PtAg3 (space group Pm-3m), uniaxial [001] strain of +1% by WC (remark: without LO-TO splitting) → top optical phonon 193 cm⁻¹
AlTaO4 (space group I41md) by DFT-r2SCAN (remark: without LO-TO splitting) → top optical phonon 891 cm⁻¹